DFT results

Calculations on Ge on N's site at the intrinsic stacking fault on (111) in AlN (F-43m) (charge -1, relative to its site in the bulk on the polar fault's lower-energy side) with r2SCAN (VASP) (remark: not checked against measurements; uncertain by about 0.02 eV from the potential step across the fault) yield a site energy at 0.3 Å from the fault center toward the anion face (hexagonal stacking) of 0.509 eV, a site energy at 2.2 Å from the fault center toward the cation face (hexagonal stacking) of 0.639 eV, a relative energy of the site in a cubic-stacked layer 2.8 Å from the fault centre towards the anion-terminated face of 0.082 eV, a relative energy of the site with local cubic stacking 4.7 Å from the fault midplane on the cation-face side of 0.486 eV and a relative energy of the site with local cubic stacking 12.3 Å from the fault midplane on the cation-face side of 0.524 eV.
Calculations on N substituting for Se at the I2 intrinsic stacking fault on (0001) in hexagonal CdSe (cadmium selenide) (#186) (charge -1, relative to its site in the bulk on the polar fault's lower-energy side) with r2SCAN (VASP) (remark: not checked against measurements; uncertain by about 0.01 eV from the potential step across the fault) yield a relative energy of the site in a cubic-stacked layer 0.4 Å from the fault centre towards the anion-terminated face of 0.028 eV, a relative energy of the site with local cubic stacking 3.1 Å from the fault midplane on the cation-face side of 0.009 eV, a site energy at 4.0 Å from the fault center toward the anion face (hexagonal stacking) of 0.045 eV and a site energy at 11.1 Å from the fault center toward the anion face (hexagonal stacking) of 0.051 eV.
With DFT (PBEsol), we obtain for the solute Ag on the (111) surface of Al (Fm-3m) (unreconstructed, with the B step (close-packed, with a triangular microfacet), on the vicinal (332) surface with terraces 13.1 Å wide, one Ag per 8.5 Å of step, relative to Ag in place of a top-layer Al atom in the terrace's middle) (remark: not checked against measurements; sensitive to the k-mesh) a substitutional site energy at a step-edge Al position of -0.25 eV, an E_site (solute replacing top-layer Al at the step foot) of 0.06 eV, a relative energy of the step-bound adatom configuration (additional Al atom taken at the bulk energy per atom) of 0.02 eV and a site energy as a terrace adatom (extra Al atom referenced to the bulk) of 0.79 eV.
With r2SCAN (VASP), we obtain for oxygen interstitial at an intrinsic-type stacking fault with (111) fault plane in cubic Au (gold) (#225) (relative to its lowest site in the bulk) (remark: not checked against measurements) a site energy at 0.0 Å from the fault center with 6 Au neighbors of 0.061 eV, a site energy at 0.8 Å from the fault center with 4 Au neighbors of 0.063 eV, a site energy at 3.0 Å from the fault center with 4 Au neighbors of -0.016 eV, a site energy at 4.2 Å from the fault center with 4 Au neighbors of 0.000 eV and a site energy at 11.9 Å from the fault center with 6 Au neighbors of 0.499 eV.
Calculations on O_Si at the (4,4) quadruple Shockley stacking fault (4SSF) on (0001) in hexagonal SiC (silicon carbide) (#186) (4H polytype, Zhdanov numbers counted towards the Si face, charge 0, relative to its hexagonal site in the bulk) with PBEsol on rescaled r2SCAN geometries (VASP) (remark: not checked against measurements) yield a site energy at 0.9 Å from the fault center toward the anion face (hexagonal stacking) of -0.010 eV and a relative energy of the site with local cubic stacking 1.6 Å from the fault midplane on the cation-face side of -0.011 eV.
With RPBE on rescaled PBEsol geometries, we obtain for the solute element Mo at the (110)-oriented free surface of cubic W (tungsten) (#229) (unreconstructed, with the step along [1-11], on the vicinal (5 4 -1) surface with terraces 11.6 Å wide, one Mo per 8.2 Å of step, relative to Mo in place of a top-layer W atom in the terrace's middle) (remark: not checked against measurements) a substitutional site energy at a step-edge W position of -0.16 eV, an E_site (solute replacing top-layer W at the step foot) of 0.12 eV, a relative energy of the step-bound adatom configuration (additional W atom taken at the bulk energy per atom) of 0.32 eV and a site energy as a terrace adatom (extra W atom referenced to the bulk) of 0.84 eV.